Computed values

Crystal; Space group; Theory; Theoretical smallest direct gap [eV]
ordered LiBeP0.5Sb0.5; P4mm; rSCAN; 1.214